At the LAK with a full core hole on r2SCAN geometries level, an O atom (neighbours Ga at 1.88 Å (which has 4 O), In at 2.09 Å (5 O), In at 2.18 Å (5 O), In at 2.58 Å (6 O); 2.48 Å from the defect) at an O vacancy (charge +2; the missing O was bonded to 3 In; nearest metals In at 2.3 Å, In at 2.3 Å, In at 2.5 Å, In at 3.1 Å and In at 3.2 Å) in a-In–Ga–Zn–O with cation ratio In:Ga:Zn = 10:1:1 (remark: such values missed their lab check; a learned potential made the glass) shows a shift of the onset of the O K-edge absorption (relative to the same atom without the defect) of -0.20 eV and a shift of the centroid of the O K-edge absorption (relative to the same atom without the defect) of 0.02 eV.
At the LAK level, La3Sn4 (Cmcm) (r2SCAN-optimized geometry with lattice parameters a < b < c) shows a mean Fermi velocity of 4.40 ×10⁵ m/s.
According to ωB97X-D3(BJ), the gas-phase addition pathway from OsO4 + SiH4 to OsO3(SiH3)(OH) (remark: a species has a lower, rearranged form) has a H-Si distance (broken bond, in the product) of 3.37 Å, a H-Si Mayer bond order (broken bond, in the product) of 0.02, a Os-Si distance (new bond in the product) of 2.52 Å, a Os-Si Mayer bond order (new bond in the product) of 0.74, a H-O distance (new bond in the product) of 0.98 Å and a H-O Mayer bond order (new bond in the product) of 0.91.
At the transition-state theory on ωB97M-V//r2SCAN+rVV10 level, the reaction [C2H5O]* + MoO2Cl2 → Cl* + [C2H5O]MoO2Cl at a full inhibitor layer of ethanol (bound by EtOH + OH* → C2H5O* + H2O; 3.4 per nm²), less one molecule per cell, on amorphous SiO2 with 4.1 OH per nm² (1.45 nm² cell, gas at 10 Pa) (remark: not checked against measurements; one patch of a glass that a learned potential made; the slab has a lower form; with estimated vibrations) shows a log10 of the net rate per site in s⁻¹, ignoring competing reactions (250 °C) of -4.5, a log10 of the net rate per site in s⁻¹, ignoring competing reactions (400 °C) of -3.6 and a log10 of the net rate per site in s⁻¹, ignoring competing reactions (550 °C) of -3.0.
According to r2SCAN + one-dimensional multiphonon theory with HSE06 coupling, a substitutional Li impurity at the Zn site complexed with a missing O atom (LiZn–VO) in indium gallium zinc oxide (P2/m) (no cation disorder, O site with first shell of 3 In + 1 Zn at mean distance 2.12 Å, net spin moment 1 μB in charge state 0 and 0 μB in charge state -1) (remark: one charge is never the lowest (negative U); one charge would lose its carrier to a band; from an extrapolated curve; other routes probably dominate; such values missed their lab check badly, and real capture can be far faster) has a direct multiphonon capture cross-section at 300 K (hole capture at charge -1) of 8e-19 cm².
At the LDA on rescaled PBEsol geometries level, the step along [1-10] on the (110) surface of MoSi2 (C11b structure, unreconstructed, one layer high, from the vicinal (1 1 -1) surface with terraces 7.8 Å wide, lowest-energy edge termination in PBEsol at midway chemical potentials, whose least coordinated atom is Si with 5 neighbours, with 1 more Si atom per period than the crystal and its terraces would have) (remark: such dipoles came out smaller than the few measured ones) shows a step dipole moment per period (positive if it lowers the work function) of -0.111 D.
According to r2SCAN+rVV10//rev-vdW-DF2, CH3C* → CH3* + C* on Ru(0001) (remark: not checked against measurements) has a reaction energy (each species adsorbed separately) of 0.13 eV.
According to rev-vdW-DF2, Me-amd adsorbed on Al/Sc-terminated Al3Sc(111) (Me-amd: N,N'-dimethylacetamidinate) (remark: this method missed its lab check) has a formation energy (against CH4(g), NH3(g) and H2(g)) of 2.71 eV.